Calculated properties

r²SCAN run on hexagonal gallium mononitride (space group No. 186), (10-10) cleavage with Sc replacing Ga atoms at the fracture plane, wurtzite structure, 1.51 Sc per nm² or 1 per 4 primitive cells of the plane, neutral cell, cut between atomic planes 1.84 Å apart, with Ga and N outermost on both sides (remark: not checked against measurements) finished: change in rigid work of separation per Sc atom relative to the pure crystal = -0.51 eV, ideal cleavage strength (rigid separation) = 35.8 GPa, peak traction change Δσ_max/σ_max,0 relative to the pure crystal = -4.3 %
PBEsol on rescaled r²SCAN geometries run on cubic elemental rhodium (space group No. 225), (111) cleavage with Sc replacing Rh atoms at the fracture plane, 4.0 Sc per nm² or 1 per 4 primitive cells of the plane, neutral cell, cut between atomic planes 2.19 Å apart (remark: not checked against measurements; may be of another magnetic state) finished: change in rigid work of separation per Sc atom relative to the pure crystal = -0.20 eV, maximum traction under rigid separation (estimated at the r2SCAN peak-traction opening) = 34.7 GPa, relative change in peak traction compared with the pure crystal, estimated at the r2SCAN peak opening = -8.2 %